Simulation summary

[PBEsol+D3(BJ)] AgInSnTe3Se in P1: electron effective mass = 0.08 m_e
[PBEsol] Ir2SrO6 in P-31m: K0 = 97 GPa
[r2SCAN+SOC] WRb3S4 in I-43m: atomic volume = 32.1 A^3/atom
[PBEsol] Zn2CdMg2Se5 in R3m: ΔEf = -0.85 eV per atom
[PET-MAD-S 1.6 (machine-learned potential)] Ir2Zr2La in I4/mmm, pressure: 1 GPa: lowest zone-centre optic mode frequency (negative when imaginary) = 60.51 cm-1
[LDA] ZnRhZrMg in F-43m: lowest zone-centre optic mode frequency (negative when imaginary) = 105.6 cm-1
[PBEsol] Mg2Be2Se3Te in R3m, under uniaxial strain of +1% in the [1-100] direction: calculated energy gap = 1.00 eV
[PBEsol+DMFT] MnFe2Al3 in P4/mmm: max. long-lived d moment (PM state) = 2.156 Bohr magnetons, largest instantaneous d-shell moment m_inst = 2.676 Bohr magnetons